First-principles data

| Compound | Space group | Theory | Single-crystal elastic constant C33 [GPa] | Single-crystal elastic constant C44 [GPa] | Poisson's ratio (Hill) | HV (empirical estimate) [GPa] | Longitudinal sound speed in the polycrystalline material [km s⁻¹] | Transverse wave speed cT in a polycrystalline solid [km s⁻¹] |
|---|---|---|---|---|---|---|---|---|
| In3GaP2As2 | R3m | DFT (r2SCAN) | 130.4 | 30.27 | 0.275 | 5.239 | 4.702 | 2.619 |